a 5-layer stack of BN in Ab Ca Bc Ca Ac stacking, sites lettered from the bottom, anions in capitals; DFT-LDA (remark: not checked against measurements); VBM energy with the top-side vacuum level set to zero -6.035 eV; vacuum-aligned CBM (top-side vacuum reference) -1.983 eV
excess Ru atom in non-crystalline Ta2O5, q = 0, mean over supercells; PBEsol on r2SCAN geometries (remark: not checked against measurements; a learned potential made the glass); Em for migration 10 Å away from the lowest-energy site 2.28 eV
a-InGaZnO4 (6.9 OH/nm²), C atom (in C5HF6O2; bonded to H and 2 C) of reacted hexafluoroacetylacetone (enol) (split into C5HF6O2 (on Ga) and H (on O)), at a coverage of 0.86/nm²; r2SCAN on r2SCAN+rVV10 geometries (remark: one small patch, and a learned potential made the glass; the surface is metastable, as it has a lower form; other products may be lower); Bader atomic charge q(C) in the electronic ground state 0.10 e
surface reaction between Zn(C2H5)2F* and RuOF3* giving RuO(C2H5)F3* and Zn(C2H5)F* on ruthenium (0001); RPBE//rev-vdW-DF2 (remark: this method puts whole depositions too far uphill); energy of reaction with all species adsorbed separately -0.60 eV
tetragonal Hf0.5Zr0.5O2 (P42/nmc) whose cation sites are 12.5% La and 6.25% Ce and whose O sites are 3.12% vacant for charge compensation, zero external stress, random alloy modelled by one Hf13Zr13La4Ce2O62 SQS; r2SCAN meta-GGA (remark: not checked against measurements; the tetragonal cell is distorted, and is tetragonal only on average); ε∞ (mean) 4.96
second transition state in the aqueous cleavage of the Si-N bond of Si(NH2)F2-NHSiH3 (a cluster model of silicon nitride) by F⁻, 3 further explicit waters, etchant at 1 mol/L, associative path; at this point: 2 H transfers; ωB97M-V/SMD//B3LYP-D4; Wiberg index of the scissile Si–N bond to the leaving group 0.76; IAO charge on the central Si atom 1.88 e; IAO atomic charge on the departing N atom -1.19 e
chlorinated monoclinic HfO2(-111), with 2.3 terminal Cl and 6.9 bridging Cl per nm², etch step *HfCl2 + HCl(g) → *HfCl2-Cl + H (on 1 O) (HCl splitting its H-Cl bond), at a site where one Hf atom starts bonded to O at 1.98, O at 2.03, O at 2.06, O at 2.17, O at 2.31, Cl at 2.42, Cl at 2.73 Å, 1.31 nm² cell; rev-vdW-DF2//r2SCAN+rVV10 (remark: not checked against measurements; an adsorbed atom ends beneath the surface; includes the strain of a crowded layer; other bonds change too); ΔE of the same dissociation (separated reactants → most stable product found, not necessarily bonded as written) 0.66 eV
an adlayer of NH3 on Al-terminated γ-TiAl(110), 1.37 nm² cell; optB88-vdW//rev-vdW-DF2 (remark: not checked against measurements); mean adsorption energy per adsorbate at 0.7 per nm² (negative values mean binding) -0.88 eV; mean adsorption energy per adsorbate at 2.9 per nm² (negative values mean binding) -0.73 eV; mean adsorption energy per adsorbate at 4.4 per nm² (negative values mean binding) -0.61 eV; mean adsorption energy per adsorbate at 5.8 per nm² (negative values mean binding) -0.52 eV
bare Mo(110) surface, C atom (in CO; bonded to O, and to 3 Mo of the surface) of the adsorbed product of the step W(CO)6 → W(CO)5* + CO*, at a coverage of 0.89/nm²; PBEsol ΔSCF on r2SCAN+rVV10 geometries (remark: its lab check passed, but had no case like this; the product may have lower forms); Fermi-referenced C 1s XPS binding energy calibrated to a single measured peak 284.74 eV
zinc-blende SiGe [F-43m], V_Si–V_Si complex, ordered compound, not a random alloy, M_tot(q = +1) = 1 μB, M_tot(q = 0) = 0 μB; HISS (remark: the same atoms are lower as another defect; it has rearranged away from the named sites; the spin is unsure; may be a broken-symmetry spin state; such barriers missed their lab check, and real ones can be far lower); Marcus electron-capture barrier, q = +1 1.61 eV; classical hole-capture energy barrier from the crossing of the configuration-coordinate curves, initial charge 0 0.03 eV; Marcus activation energy for hole capture by the defect in charge state 0 0.00 eV
gaseous Mo(EtCp)2H⁻, singlet, anion of: bis(ethylcyclopentadienyl)hydridomolybdenum; ωB97X-D3(BJ); stockholder (Hirshfeld) charge on Mo 0.28 e; Hirshfeld charge on each ethylcyclopentadienyl ligand -0.58 e; net Hirshfeld charge on the single-atom hydrogen ligand of the central molybdenum -0.12 e
clean C54-TiSi2(001), reaction [C4H9S]* + Ru(tmm)(CO)3 → [C4H9S]Ru(tmm)(CO)2* + CO (Ru(tmm)(CO)3 = tricarbonyl(trimethylenemethane)ruthenium) at a full inhibitor layer of butanethiol (bound by BuSH → C4H9S* + H*; 5.1 per nm²), less one molecule per cell,, 1.57 nm² supercell; r2SCAN+rVV10 (remark: not checked against measurements; a higher saddle may lie on the way; an unconfirmed saddle; the slab has a lower form); ETS relative to the separated reactants 1.40 eV; activation barrier relative to the adsorbed state 1.88 eV